Computed values

1. Ba$_5$CaTe$_6$ (space group C2/m): r2SCAN+rVV10 shifted to the HSE06 gap n$_∞$ 2.35, electronic part of the relative permittivity (ε$_{el}$) 5.52, n(589 nm) 2.56, birefringence in the long-wavelength limit 0.002, optical birefringence at 589 nm 0.003, direct absorption onset at α = 1 μm⁻¹ 2.71 eV